Computed values

At the revPBE level, NiPt$_3$Ge$_2$Si$_2$ (space group Pm) (-2.4% uniaxial strain along [001]) shows a D(E) averaged from about 0.4 eV below to about 0.4 eV above E$_F$ of 0.297 states/eV per atom, a ΔE vs. the undeformed cell of 3.440 meV/atom and a uniaxial stress (tension positive) of -3.104 GPa.

At the r²SCAN+rVV10 level, TaWMo2Si8 (space group Cmm2) (at 1.5 GPa) shows a D(E) averaged from about 0.4 eV below to about 0.4 eV above E$_F$ of 0.221 states/eV per atom.

At the DFT (PBEsol) level, InScAs4N6 (space group P3m1) (on the lattice of InScAl4N6) shows a D(E) averaged from about 0.4 eV below to about 0.4 eV above E$_F$ of 0.286 states/eV per atom.

At the PW91 level, NbZr$_2$N$_3$ (space group Immm) shows a D(E) averaged from about 0.4 eV below to about 0.4 eV above E$_F$ of 0.377 states/eV per atom.

At the DFT (PBEsol) level, ZnAuMn$_2$ (space group P4/mmm) (+3.38% shear strain between [001] and [110]) shows a D(E) averaged from about 0.4 eV below to about 0.4 eV above E$_F$ of 0.612 states/eV per atom, a max. atomic spin moment m$_s$ of 3.487 Bohr magnetons, a ΔE vs. the undeformed cell of 4.453 meV/atom and a shearing stress (τ) of 2.937 GPa.

According to revTPSS, Hg$_8$STe$_7$ (space group Pmmm) has a D(E) averaged from about 0.4 eV below to about 0.4 eV above E$_F$ of 0.467 states/eV per atom.

According to DFT-LDA, GeGa2Sb2Te7 (space group P3m1) has a D(E) averaged from about 0.4 eV below to about 0.4 eV above E$_F$ of 0.374 states/eV per atom.

At the PBE+D3(BJ) level, SnTiZr$_2$S$_8$ (space group P2/m) (+0.75% uniaxial strain along [100]) shows a D(E) averaged from about 0.4 eV below to about 0.4 eV above E$_F$ of 0.129 states/eV per atom, a ΔE vs. the undeformed cell of 0.397 meV/atom and a uniaxial stress (tension positive) of 0.885 GPa.

According to rSCAN, FeZnO$_2$ (space group Pmmm) (remark: doubtful: the cells may be in different spin or electronic states, so their differences needn't come from the stated change) has a D(E) averaged from about 0.4 eV below to about 0.4 eV above E$_F$ of 0.466 states/eV per atom and a max. atomic spin moment m$_s$ of 3.527 Bohr magnetons.

At the TPSS level, AlTi$_6$SiC$_4$ (space group P$\bar{6}$m2) shows a D(E) averaged from about 0.4 eV below to about 0.4 eV above E$_F$ of 0.320 states/eV per atom.

According to DFT (PBE), MoPtPb$_2$H$_{12}$ (space group C2/m) has a D(E) averaged from about 0.4 eV below to about 0.4 eV above E$_F$ of 0.102 states/eV per atom and a degree of spin polarisation around E$_F$ of -1.42 %.

According to DFT (PBEsol), WZrN$_2$ (space group P$\bar{6}$) (-3% biaxial strain in the (0001) plane) has a D(E) averaged from about 0.4 eV below to about 0.4 eV above E$_F$ of 0.154 states/eV per atom, a ΔE vs. the undeformed cell of 41.82 meV/atom and a ⟨σ$_∥$⟩ (tension positive) of -19.85 GPa.